First-principles data

1. non-crystalline In-Zn oxide of metal composition In:Zn = 1:2, O atom (bonded to 2 In and 2 Zn; 3.15 Å from the defect) at an O vacancy (charge 0; the missing O was bonded to 1 In and 3 Zn; nearest metals In at 1.3 Å, Zn at 1.7 Å, Zn at 2.4 Å, Zn at 2.6 Å and Zn at 3.5 Å): r²SCAN (remark: not checked against measurements; a learned potential made the glass; with the core hole its sign may differ) O 1s BE shift (initial state only) vs. mean O BE of the defect-free film 0.11 eV, O 1s BE shift (initial state only, same atom, defective minus pristine) 0.15 eV
2. zinc-blende SiGe (F-43m), B on Ge's site, an ordered alloy, charge -1, Td symmetry, local vibrational mode: the 2nd highest of 2, 3-fold degenerate, in a phonon gap: r²SCAN (remark: its lab check passed, but had no case like this) Δω_harm (¹¹B→¹⁰B at defect B) 1.7 cm⁻¹
3. tetragonal SnO2 (P42/mnm) with 3.12% of the O atoms replaced by Br (1.7×10²¹ cm⁻³), periodic array of neutral dopants, at the undoped r2SCAN lattice, site symmetry m, no spin-orbit coupling: HSE06 on r²SCAN geometries (remark: not checked against measurements; another form is close in energy, and other methods may prefer it) electron–dopant scattering potential (rms matrix element × cell volume) for states 0.82 Å⁻¹ apart and 1.90 eV from the band edge 37 eV Å³
4. Ni(dmap)2 adsorbed on Al/Ni-terminated NiAl(110), dmap: 1-dimethylamino-2-propoxide: optB88-vdW//rev-vdW-DF2 (remark: the same calculation in rev-vdW-DF2 missed its lab check on binding energies) harmonic free energy of adsorption at 10 Pa and 200 °C -0.96 eV, harmonic free energy of adsorption at 10 Pa and 300 °C -0.69 eV, harmonic free energy of adsorption at 10 Pa and 400 °C -0.41 eV
5. one Ir atom on free-standing graphene with a single C vacancy, at 6% biaxial tension: rev-vdW-DF2 on r²SCAN+rVV10 geometries (remark: not checked against measurements; leaving the opening costs more) activation energy for penetration of the sheet from the site where it lands 1.05 eV
6. gas-phase ion-pair formation e⁻ + Pd(allyl)(NH2) → Pd(allyl)⁺ + NH2⁻ + e⁻: r²SCAN-D4//ωB97X-D3(BJ) (remark: not checked against measurements) 0 K thermochemical threshold energy 8.87 eV
7. hydroxylated α-Al2O3(0001) (15.3 nm⁻² bridging OH) with 15.3 nm⁻² of the OH exchanged for F, removal of one surface atom as AlF3(g), 1.37 nm² slab cell: HSE06//r²SCAN+rVV10 (remark: not checked against measurements; an upper bound) ΔE_removal at the most favorable site found, with any ligands drawn from the surface 3.67 eV
8. α-quartz SiO2 (P3221), vanadium (V, which isn't a vacancy) on Si's site, charge 0, spin 1/2, about C2 symmetry: HSE total spin population on the O atoms 0.07 electrons, total spin population on the Si atoms 0.01 electrons, total spin population on the V atoms 0.92 electrons
9. the reaction CH3NCH2* → CH3NCH* + H* on Ni/Si-terminated NiSi(010) (axes b < a < c): harmonic transition-state theory on rev-vdW-DF2 (remark: this method missed its lab check on barriers) 200 °C forward rate constant, log10(k/s⁻¹) 5.1, 300 °C forward rate constant, log10(k/s⁻¹) 6.6, 400 °C forward rate constant, log10(k/s⁻¹) 7.6, log10 of the site-normalized backward rate constant in s⁻¹ at unit coverages, 300 °C 7.2, log₁₀ of the surface reaction probability per collision from the gas phase at 300 °C 0.0
10. adsorbed CH3CH(CH3)NC(CH3)N on Al-terminated θ-CuAl2(001): optB88-vdW//rev-vdW-DF2 (remark: the same calculation in rev-vdW-DF2 missed its lab check) ΔE_f (vs. CH4(g), NH3(g), H2(g)) 2.24 eV
11. HCOOH/CoSi2(111), clean surface, Si-Co-Si trilayer termination, coverage 0.91 per nm², reacted: split into OH (on Si) and CHO (on Co and Si), 1 C-O bond opened: rev-vdW-DF2 (remark: not checked against measurements; other products may be lower) E_ads for reactive adsorption from the gas phase (negative if exothermic) -1.48 eV
12. zinc blende AlAs (#216), Ni in an interstitial position, 1e20 neutral defects per cm³ at 300 K, in the relaxation time approximation: HSE06 (partly with r²SCAN force constants) + T-matrix and Boltzmann transport (remark: the same calculation in r2SCAN missed its lab check; rough, as an atom is too loosely held to be harmonic) phonon frequency at 50% cumulative lattice thermal conductivity 1.6 THz, mean free path below which phonons carry 50% of the heat 250 nm